Computed values

Task: estimate the SevenNet-0+D3(BJ) (machine-learned potential) result for MgCdHgO₃ (magnesium cadmium mercury oxide) (space group Cm).
Answer: G_VRH 18.48 GPa, VRH Young's modulus 52.16 GPa, maximum zone-centre vibrational frequency of the computational cell 514.8 cm-1, Poisson's ratio from the Hill-averaged bulk and shear moduli 0.411, aggregate compressional wave velocity V_P 4.198 km s⁻¹ and shear sound speed (polycrystalline) 1.629 km s⁻¹

Task: estimate the PET-OMat-S (machine-learned potential) result for RuCuAl₄ intermetallic (space group R3̄m).
Answer: G_VRH 30.94 GPa, VRH Young's modulus 84.50 GPa, C11 144.9 GPa, C12 82.23 GPa, C13 81.88 GPa and C33 163.3 GPa

Q: What does PET-OMAD-S (machine-learned potential) give for Ga₇As₃PSb₃ (space group P1)?
A: The G_VRH is 34.66 GPa, the VRH Young's modulus is 86.83 GPa, the maximum zone-centre vibrational frequency of the computational cell is 334.2 cm-1, the mixing enthalpy with respect to R3 Ga₇As₄Sb₃ and R3 Ga₇P₄Sb₃ is 0.529 meV per atom, the Poisson's ratio from the Hill-averaged bulk and shear moduli is 0.252 and the empirical Vickers hardness estimate is 5.234 GPa.

Task: estimate the rigid-ion Morse (force field) result for Sc2SiGeO7 (space group Cm).
Answer: G_VRH 70.38 GPa, VRH Young's modulus 184.3 GPa, maximum zone-centre vibrational frequency of the computational cell 1041 cm-1, mixing enthalpy with respect to C2/m Sc₂Si₂O₇ and C2/m Sc₂Ge₂O₇ 3.452 meV per atom, Poisson's ratio from the Hill-averaged bulk and shear moduli 0.310 and aggregate compressional wave velocity V_P 8.233 km s⁻¹